{"formula": "indium aluminum antimonide (InAl3Sb4)", "sg": "Cm", "case": "(010) facet, slab thickness = 4.4 Å", "xc": "HSE12", "IP [eV]": 5.6}
{"formula": "Te2As2Se", "case": "free-standing 2D crystal", "xc": "DFT (PBEsol)", "IP [eV]": 4.9}
{"formula": "Cd2OTe", "sg": "I-42d", "case": "(110) facet, slab thickness = 6.1 Å", "xc": "DFT (LDA)", "IP [eV]": 5.4}
{"formula": "cesium gallium chloride (CsGaCl3)", "sg": "P-1", "case": "(010) facet, slab thickness = 6.6 Å", "xc": "hybrid DFT (HSE06)", "IP [eV]": 6.5}
{"formula": "Ge5Si", "sg": "C2/m", "case": "(100) facet, slab thickness 11.9 Å, H-passivated", "xc": "DFT (LDA)", "IP [eV]": 4.4}
{"formula": "Li-Sr-Bi compound Li4SrBi2", "sg": "R-3m", "case": "(11-20) facet, slab thickness = 7.2 Å", "xc": "DFT (PBEsol)", "IP [eV]": 4.0}
{"formula": "Bi2Sb2S3Se3", "sg": "Pmc21", "case": "sheet, 2 layers", "xc": "mBEEF", "remark": "doubtful", "IP [eV]": 5.8}
{"formula": "Li4SSe", "sg": "P4/mmm", "case": "(101) facet, slab thickness = 6.7 Å", "xc": "DFT (LDA)", "IP [eV]": 4.8}